Calculated properties

Ge(100)-(2×1), with one H on each dimer atom, reaction Ge-H* + SiH(NMe2)3 → Ge-NMe2* + SiH2(NMe2)2 (ligand's swap with surface hydrogen), 1.28 nm² cell | ωB97M-V//r2SCAN+rVV10 (remark: not checked against measurements; a lower path may exist) | activation barrier (from the adsorbed state) 1.40 eV | transition-state energy (relative to the separated reactants) 0.72 eV | reverse barrier (from the adsorbed products) 0.67 eV | overall barrier (largest rise from any state to a later one, desorption included) 1.40 eV
α-cristobalite SiO₂(101) at a hydroxyl coverage of 4.9 nm⁻² (one OH per silanol Si), reaction O-SiH(NMe2)2* + OH → O-SiH(NMe2)(OH)* + NMe2 (ligand's substitution by a radical; following O-H* + SiH(NMe2)3 → O-SiH(NMe2)2* + HNMe2; the grafted Si is bonded to one O of the surface), 1.63 nm² cell | rev-vdW-DF2//r2SCAN+rVV10 (remark: not checked against measurements; a higher saddle may lie on the way; an electron probably moves, or a bond changes, on adsorption; the surface has already gained unpaired spins) | activation barrier (from the adsorbed state) 0.25 eV